First-principles data

## a free-standing (011) film of 8 cation layers cut from monoclinic (P21/c) ZrO2, with 1 × (3 O replaced by 2 N) on each face per 38 Å² cell
HSE06 on r2SCAN+rVV10 geometries results
remark: this method missed its lab check; the k-mesh can miss a band edge
IE from the bulk valence band edge (two-face mean): 6.42 eV

## free-standing (1̄11) slab of monoclinic (P21/c) Hf₀.₅Zr₀.₅O₂ with 5 cation layers, Hf and Zr in alternate planes, with 2 × (O replaced by NH) on each face per 44 Å² cell
one-shot HSE06 on r2SCAN+rVV10 orbitals and geometries results
remark: this method missed its lab check; sensitive to the arrangement of H; the k-mesh can miss a band edge
IE from the bulk valence band edge (two-face mean): 6.82 eV

## freestanding (010)-oriented HfO₂ thin film 2 cation layers thick, cut from the ferroelectric orthorhombic Pca2_1 phase, polar axis c, bare
one-shot HSE06 on r2SCAN+rVV10 orbitals and geometries results
remark: not checked against measurements; the k-mesh can miss a band edge
IP (average of both sides): 8.27 eV
Eea averaged over the two sides: 3.11 eV
computed energy gap (counting any surface states): 5.17 eV